Computed values

Calculations on Cu2ScSi (Cmcm) with LDA yield a density of states within about 0.2 eV of the Fermi level of 0.432 states/eV per atom.

Calculations on the (110) surface of AuRuTi2 (P4/mmm) (10.7 Å thin film) with r2SCAN+SOC (remark: doubtful) yield a density of states within about 0.2 eV of the Fermi level of 0.918 states/eV per atom.

Calculations on the (110) surface of Hf3NSi (Cmcm) (9.6 Å thin film) with r²SCAN yield a density of states within about 0.2 eV of the Fermi level of 0.593 states/eV per atom.

Calculations on the (101) surface of Pt5Rh4Zn (P4/mmm) (5.4 Å thin film) with WC yield a density of states within about 0.2 eV of the Fermi level of 1.684 states/eV per atom.

Calculations on a nanosheet of S2Se2SnW (Cm) (1L nanosheet) with r2SCAN+rVV10 yield a density of states within about 0.2 eV of the Fermi level of 0.292 states/eV per atom.

With WC, we obtain for the (010) surface of Ga (Cmcm) (4.0 Å thin film) (remark: doubtful) a density of states within about 0.2 eV of the Fermi level of 0.670 states/eV per atom.

With v2-sregTM, we obtain for the (110) surface of Ag3Zr2 (I4/mmm) (4.7 Å thin film) a density of states within about 0.2 eV of the Fermi level of 0.867 states/eV per atom.

With r²SCAN, we obtain for a (100) slab of CaGaIr2Si (film thickness ~8 Å, plane indexed on the ordered lattice) a density of states within about 0.2 eV of the Fermi level of 0.413 states/eV per atom.

With PBEsol, we obtain for the (110) surface of GaMnNiRh (F-43m) (4.2 Å thin film) a density of states within about 0.2 eV of the Fermi level of 0.540 states/eV per atom, a spin polarisation near the Fermi level of 8.92 % and a largest spin moment on one atom of 3.756 μB.

With LDA+U, we obtain for Cl3Pu (P63/m) (remark: doubtful) a density of states within about 0.2 eV of the Fermi level of 1.064 states/eV per atom and a spin polarisation near the Fermi level of 100 %.

Calculations on the (11-20) surface of Hf2CSn (R3m) (8.2 Å film) with HSEsol yield a density of states within about 0.2 eV of the Fermi level of 0.352 states/eV per atom.

Calculations on the (001) surface of Ge2PdY (Cmcm) (8.5 Å thin film) with HSE06 yield a density of states within about 0.2 eV of the Fermi level of 0.366 states/eV per atom.

Calculations on the (110) surface of SSb4Sc5 (I4/mmm) (5.7 Å thin film) with r2SCAN+SOC yield a density of states within about 0.2 eV of the Fermi level of 0.410 states/eV per atom.

With r²SCAN, we obtain for the (10-10) surface of AuCuSn2 (P-3m1) (7.3 Å thin film) a density of states within about 0.2 eV of the Fermi level of 0.511 states/eV per atom.

With LDA, we obtain for the (110) surface of LaMg8 (I4/mmm) (20.3 Å thin film) a density of states within about 0.2 eV of the Fermi level of 0.559 states/eV per atom.

Calculations on the (101) surface of AgSc4Zn (P4/mmm) (9.4 Å thin film) with r²SCAN yield a density of states within about 0.2 eV of the Fermi level of 1.459 states/eV per atom.